First-principles data

monoclinic Be2Si2AsP3 [C2, No. 5] by r2SCAN => volume 17.2 Å³ per atom